Calculations on tetragonal Pt2AuGa2 (space group P4/mbm, #127) with DFT-r2SCAN yield an enthalpy of formation of -0.50 eV/atom. With r2SCAN+U+rVV10, we obtain for monoclinic KCdCoCl5 (space group C2/c, #15) an average K Bader charge of 0.88 e, an average Cd Bader charge of 1.24 e, an average Co Bader charge of 1.24 e and an average Cl Bader charge of -0.67 e. Calculations on orthorhombic Bi2Ga2Cr2O9 (space group Pbam, #55) with r2SCAN+U yield a principal component of the electric field gradient at the bismuth site of -54.0 ×10²¹ V/m², an EFG asymmetry parameter η at the Bi site of 0.13, a Bi quadrupolar coupling constant CQ (absolute value) of 551 MHz, a Bi NQR frequency ν_NQR (highest line) of 91.8 MHz, a principal component of the electric field gradient at the gallium site of -3.97 ×10²¹ V/m² and an EFG asymmetry parameter η at the Ga site of 0.24. Calculations on hexagonal Sr5Pu3O12 (space group P-62m, #189) with DFT-HSE06 yield a computed bandgap of 0.00 eV.